First-principles data

hydroxylated monoclinic ZrO₂ (-111) surface with a bridging OH density of 4.5 nm⁻², reaction O-H* + MoO2Cl2 → O-MoO2Cl* + HCl at a full inhibitor layer of butylphosphonic acid (bound by BuPO3H2 + OH* → PC4H10O3* + H2O; 4.5 per nm²), 1.33 nm² cell by r2SCAN+rVV10 (remark: not checked against measurements; from a constrained structure, not a true saddle; the reference layer relaxed to a lower form) -> apparent activation energy relative to the separated reactants 2.86 eV, activation energy E_a referenced to the adsorbed state 3.38 eV, change in transition-state energy due to the inhibitor (inhibited − uninhibited, most favorable site on each) 5.03 eV
Mo((CH3)3CN)2(HN(CH3)2)(N(CH3)2)(NH2) adsorbed on Mo/N-terminated β-Mo2N(001) by rev-vdW-DF2 (remark: some starts fell apart, so it may be short-lived) -> sum of net atomic Bader charges over the adsorbate -1.28 e, change in work function due to adsorption of one adsorbate per 1.62 nm² -1.37 eV, largest harmonic frequency of the adsorbed species 3437 1/cm
W(110) with a terrace Cl density of 3.5 per nm², etch step *WO2 + *Cl → WO2Cl(g) (the W is an adatom, and takes Cl from the terrace), 1.13 nm² cell by r2SCAN+rVV10 (remark: not checked against measurements) -> ΔE_rxn before desorption of the products 0.48 eV
amorphous HfO2 with 6.7 OH per nm², reaction MoCl5 → MoCl4* + Cl* at a full inhibitor layer of acetic acid (bound by AcOH + OH* → C2H3O2* + H2O; 6.7 per nm²), less one molecule per cell,, 1.19 nm² cell by optB88-vdW//r2SCAN+rVV10 (remark: not checked against measurements; a higher saddle may lie on the way; an unconfirmed saddle; one patch of a glass that a learned potential made) -> apparent activation energy relative to the separated reactants 2.12 eV, activation energy E_a referenced to the adsorbed state 3.61 eV, change in transition-state energy due to the inhibitor (inhibited − uninhibited, most favorable site on each) 4.49 eV
Ni_4 cluster on monolayer MoSe₂, lowest form found, unreacted with the surface by rev-vdW-DF2 (remark: the same calculation in r2SCAN+rVV10 missed its lab check; rests on an intact structure that is metastable against reacting with the surface) -> cluster binding energy per atom vs. separated adatoms on the surface (positive = bound) 0.10 eV, detachment energy of one atom to an isolated adatom 0.30 eV, formation energy per atom relative to the bulk metal 1.76 eV, fragmentation energy into adsorbed clusters of 2 and 2 atoms 0.66 eV
the gas-phase protolysis TiI4 + HCl → TiClI3 + HI by transition-state theory with Eckart tunneling on r2SCAN-D4//ωB97X-D3(BJ) (remark: the same calculation in ωB97M-V missed its lab check on rates) -> log10(k_∞/cm³ molecule⁻¹ s⁻¹) at 100 °C -18.3, log10(k_∞/cm³ molecule⁻¹ s⁻¹) at 200 °C -16.9, log10(k_∞/cm³ molecule⁻¹ s⁻¹) at 300 °C -16.0, log10(k_∞/cm³ molecule⁻¹ s⁻¹) at 400 °C -15.3
splitting of surface-bound MoI into adsorbed molybdenum and iodine atoms on Mo(110) by harmonic transition-state theory on RPBE//rev-vdW-DF2 -> log10 of the forward rate coefficient in s⁻¹ at 200 °C 11.0, log10 of the forward rate coefficient in s⁻¹ at 300 °C 11.2, log10 of the forward rate coefficient in s⁻¹ at 400 °C 11.3, 300 °C reverse rate constant per site at unit coverages, log10(k/s⁻¹) 10.0
strontium–barium neutral-atom pair in isolation, lowest electronic state found, positive if the Ba end is positive by scalar-relativistic r2SCAN -> electric dipole moment at an internuclear distance of 2.4 Å 1.72 D, electric dipole moment at an internuclear distance of 2.6 Å 3.13 D, electric dipole moment at an internuclear distance of 2.8 Å 3.91 D, electric dipole moment at an internuclear distance of 3 Å 4.39 D, electric dipole moment at an internuclear distance of 3.25 Å 4.82 D, electric dipole moment at an internuclear distance of 3.5 Å 5.13 D
reaction Ir(acac)(CO)2(g) + 5/2 H2(g) → Ir(s) + 4 CO(g) + 3 CH4(g), acac: acetylacetonate by r2SCAN+rVV10//rev-vdW-DF2 (remark: this method missed its lab check, putting depositions too far uphill) -> electronic energy change of the reaction, ΔE 1.28 eV, reaction free energy ΔG(T = 200 °C, p_i = 1 bar for each gas) -1.38 eV, reaction free energy ΔG(T = 300 °C, p_i = 1 bar for each gas) -1.93 eV, reaction free energy ΔG(T = 400 °C, p_i = 1 bar for each gas) -2.47 eV
a-InGaZnO (In:Ga:Zn = 4:2:3), metal with a share of the trapped electrons at an O vacancy (charge 0) by HSE06 on r2SCAN geometries (remark: such values missed their lab check, which had only other elements; a learned potential made the glass; some sites may ionize in a larger cell; some sites include a lasting rearrangement of the glass) -> unsigned ¹¹⁵In QCC (C_Q), avg. of the 7 sites with In–O CN of 5 180 MHz
O vacancy with added N near the amorphous HfO₂/amorphous InGaZn₄O₇ interface, 6.7 Å into the amorphous InGaZn4O7 from interface 1 by HSE06 (remark: one site in one model) -> net spin moment, q = +2 1 μ_B, length of the shortest bond formed by the N atom, with O, charge state +2 1.364 angstrom, IAO partial charge on N (charge state +2) -0.35 e, maximum Hirshfeld spin moment on a single atom (N), charge state +2 0.60 μ_B
Ga-doped polar orthorhombic ZrO₂ (Pca2₁) with Ga on 12.5% of cation sites and charge-compensating vacancies on 3.12% of O sites, stress-free, one quasi-random Zr28Ga4O62 cell, uniform polarization reversal with oxygen crossing the cation planes, through Pbcm by r2SCAN+rVV10 (remark: not checked against measurements; the polar phase is strongly distorted; includes an atom's hop to another site) -> energy barrier for polarization reversal 140.1 meV per formula unit, ΔE between final and initial polarization states, E_final − E_initial, with dopants kept on their original sites 22.9 meV per formula unit, spontaneous polarization P_s (half the switched charge along c) 77.7 μC cm⁻²
helium–magnesium neutral-atom pair in isolation, lowest electronic state found, classical scattering by the repulsive part of the potential, by centre-of-mass energy by scalar-relativistic PBE0 (remark: not checked against measurements) -> transport cross-section σ_tr at E = 100 eV 1.08 Å², transport cross-section σ_tr at E = 300 eV 0.406 Å², transport cross-section σ_tr at E = 1000 eV 0.122 Å², transport cross-section σ_tr at E = 3000 eV 0.0347 Å²
fully strained AlAs epilayer on GaAs(001), Al atom (bonded to 4 As at 2.46 Å; 6.4 Å into the AlAs from the interface) in a stack by HSE06 ΔSCF (remark: atoms' shifts narrowly missed their lab check; one small model of the interface; the frozen core made Al's shifts 12% off in test molecules) -> ΔBE(Al 2p) vs. the AlAs interior mean 0.00 eV
polar Pca2₁ phase of HfO₂ with 12.5 cat.% La and 12.5 cat.% Nb, stress-free, one quasi-random Hf24La4Nb4O64 cell, single domain, axis 1 the long one and 3 along the polarization as counted from fluorite by r2SCAN+rVV10 (remark: not checked against measurements) -> C44 81 GPa, C55 68 GPa, C66 109 GPa
amorphous Si3N4 with 4.3 NH2 and 4.3 NH per nm², reaction Mo(C6H6)2 → Mo(C6H6)* + C6H6, 1.16 nm² cell by HSE06-D3(BJ)//r2SCAN+rVV10 (remark: not checked against measurements; its edge-sharing tetrahedra may be unusually reactive; one patch of a glass that a learned potential made; the slab has a lower form) -> energy of desorption of the volatile product 0.59 eV
gas-phase reaction WO2Br2 → WOBr2 + O by a collision-limit estimate on PBE0-D3(BJ) with Lindemann falloff (remark: not checked against measurements; a ground state's spin is unsure) -> upper-limit log10 k (k in s⁻¹) at 300 °C with 100 Pa of N₂ as bath gas -42.0
the gas-phase oxygen transfer MoCl4 + N2O → MoOCl4 + N2 by PW6B95-D3(BJ)//ωB97X-D3(BJ) (remark: the same calculation in ωB97M-V missed its lab check on activation energies; spin-contaminated) -> enthalpy barrier at 298 K with respect to the free reactants on the singlet potential energy surface 129.9 kJ/mol
copper (Cu) [Fm-3m], substitutional-interstitial Ti-H pair (Ti on the Cu site), 108-site supercell, 3.15 Å apart, sharing 3 host neighbours, H beside 6 Cu by PBEsol on rescaled r2SCAN geometries (remark: not checked against measurements) -> binding energy (positive for attraction) -0.098 eV
Si₂H₆(a) → SiH₃SiH₂(a) + H(a) on the Si-terminated (111) face of TiSi₂, Strukturbericht C54 by optB88-vdW//rev-vdW-DF2 (remark: the same calculation in rev-vdW-DF2 missed its lab check) -> forward barrier E_a,fwd, referenced to the adsorbed reactant 0.04 eV, transition-state energy referenced to the vapor-phase reactant -0.48 eV
the gas-phase dissociative ionization e⁻ + InH(NH2)2 → In(NH2)2⁺ + H + 2 e⁻ by r2SCAN-D4//ωB97X-D3(BJ) (remark: not checked against measurements) -> thermochemical reaction threshold ΔE(0 K) 9.64 eV
ruthenium metal (Ru) [P6₃/mmc], unsupported (0001) film with a thickness of 1.07 nm, made, 5 atomic layers, with 7.9 H atoms/nm² adsorbed in an ordered layer on the top face by PBEsol on rescaled r2SCAN geometries (remark: not checked against measurements) -> E_ads per H atom (vs. ½ H₂, negative = exothermic, ZPE excluded) -0.80 eV
gaseous FeCl(CO)2, name: dicarbonylchloroiron by ωB97M-V//ωB97X-D3(BJ) (remark: a ground state's spin is unsure) -> change in cation energy upon geometry optimization from the neutral structure -0.52 eV
2H-aluminium nitride, molybdenum interstitial defect, in the lowest form on its migration path by PBEsol (remark: the supercell may bias an open shell's anisotropy; not checked against measurements) -> lowest principal value of the defect elastic dipole, q = +2, Fermi energy at the valence-band maximum (expansion positive) 11.0 eV, intermediate principal value of the elastic dipole tensor (positive = expansive) for charge state +2, Fermi level at the VBM 19.6 eV, largest principal value of the elastic dipole tensor in charge state +2 with the Fermi level at the VBM (positive for lattice expansion) 25.3 eV